First-principles data

We ran r²SCAN+rVV10 on CsRe3Se4Br2 (P2_1/c) and found that its 5p orbital population per Cs atom (occupied states) is 6.0, its centroid of the occupied Cs 5p PDOS (E_VBM = 0) is -7.78 eV, its 5d orbital population per Re atom (occupied states) is 5.6, its centroid of the occupied Re 5d PDOS (E_VBM = 0) is -2.97 eV, its 4p orbital population per Se atom (occupied states) is 4.4 and its centroid of the occupied Se 4p PDOS (E_VBM = 0) is -2.88 eV.